Computed values

formula; space group; theory; electron effective mass [mₑ]
ScHfSbO6; P312, No. 149; r2SCAN; 0.85
Cs2CdGeCl6; Fm-3m; r2SCAN; 0.32